## amorphous Cu₅₀Zr₅₀ with one Zr atom replaced by Au, mean over sites
RPBE on r2SCAN geometries results
remark: not checked against measurements; a learned potential made the glass; only 1 site gave a value
substitution energy (against bulk Au and bulk Zr): -0.40 eV

## Br in place of one Mo atom 4.6 Å below the Si-terminated hexagonal MoSi2(10-11) surface, Br relaxes off the site
BEEF-vdW on rescaled rev-vdW-DF2 geometries results
remark: the same calculation in rev-vdW-DF2 missed its lab check on pure metals; a host atom moved far off its site
substitution energy (Br taken from gaseous HBr minus ½ H2, Mo returned to solid Mo): 6.49 eV

## Si/Ti-terminated Ti₅Si₃(0001) with one Ti atom 5.1 Å below the surface replaced by Sn
r2SCAN+rVV10 on rescaled rev-vdW-DF2 geometries results
remark: the same calculation in rev-vdW-DF2 missed its lab check on pure metals; the slab may have a lower magnetic state
substitution energy (Sn taken from solid α-Sn, Ti returned to solid Ti): 2.23 eV

## Sb in place of one Sc atom 2.6 Å below the Sc-terminated ScSi(010) surface, axes c < a < b
rev-vdW-DF2 results
remark: this method missed its lab check on pure metals
substitution energy (Sb taken from gaseous SbH3 minus 3/2 H2, Sc returned to solid Sc): 1.57 eV
segregation energy (from the like site 4.8 Å deep, negative if this site is favored): -0.21 eV

## Mo in place of one Ti atom 0.4 Å below the Si/Ti-terminated TiSi(210) surface, axes b < c < a
r2SCAN+rVV10 on rescaled rev-vdW-DF2 geometries results
remark: the same calculation in rev-vdW-DF2 missed its lab check on pure metals
substitution energy (Mo taken from solid Mo, Ti returned to solid Ti): 0.77 eV
segregation energy (from the like site 5.1 Å deep, negative if this site is favored): -0.19 eV

## amorphous Mo₂C with one Mo atom replaced by Sn, mean over sites
PBEsol on r2SCAN geometries results
remark: not checked against measurements; a learned potential made the glass
substitution energy (against bulk Sn and bulk Mo): 1.35 eV

## Al-terminated NiAl(100) with one Ni atom 1.4 Å below the surface replaced by Si
BEEF-vdW on rescaled rev-vdW-DF2 geometries results
remark: the same calculation in rev-vdW-DF2 missed its lab check on pure metals; the clean slab may be magnetic; metastable, as the impurity lies over 1 eV lower away from the site
substitution energy (Si taken from solid Si, Ni returned to ferromagnetic solid Ni): 1.87 eV

## amorphous TaB₂ with one Ta atom replaced by In, mean over sites
PBEsol on r2SCAN geometries results
remark: not checked against measurements; a learned potential made the glass
substitution energy (against bulk In and bulk Ta): 3.99 eV

## one tungsten atom incorporated substitutionally on the tantalum sublattice 3.3 Å beneath the epsilon-TaN(10-11) surface terminated by nitrogen
BEEF-vdW on rescaled rev-vdW-DF2 geometries results
remark: the same calculation in rev-vdW-DF2 missed its lab check on pure metals
substitution energy (W taken from solid W, Ta returned to solid Ta): 1.45 eV

## rhodium incorporated substitutionally at one site in the highest atomic plane of the stepped ruthenium (10-15) surface
RPBE on rescaled rev-vdW-DF2 geometries results
remark: the same calculation in rev-vdW-DF2 missed its lab check on pure metals
substitution energy (Rh taken from solid Rh, Ru returned to solid Ru): -0.45 eV
segregation energy (from the like site 3.9 Å deep, negative if this site is favored): -0.44 eV

## amorphous Ru₅₀Zr₅₀ with one Zr atom replaced by Bi, mean over sites
DFT-r2SCAN results
remark: not checked against measurements; a learned potential made the glass; only 1 site gave a value
substitution energy (against bulk Bi and bulk Zr): 1.47 eV

## amorphous MoN with one Mo atom replaced by Ge, mean over sites
RPBE on r2SCAN geometries results
remark: not checked against measurements; a learned potential made the glass
substitution energy (against bulk Ge and bulk Mo): 2.16 eV

## amorphous Ni₆₀Nb₄₀ with one Nb atom replaced by Ag, mean over sites
DFT-r2SCAN results
remark: not checked against measurements; a learned potential made the glass; only 2 sites gave a value
substitution energy (against bulk Ag and bulk Nb): 0.95 eV

## Al/Rh-terminated RhAl(110) with one Rh atom 2.3 Å below the surface replaced by Ir
RPBE on rescaled rev-vdW-DF2 geometries results
remark: the same calculation in rev-vdW-DF2 missed its lab check on pure metals
substitution energy (Ir taken from solid Ir, Rh returned to solid Rh): 0.28 eV

## amorphous W₆₄B₂₀N₁₆ with one W atom replaced by Zr, mean over sites
DFT-r2SCAN results
remark: not checked against measurements; a learned potential made the glass
substitution energy (against bulk Zr and bulk W): -0.58 eV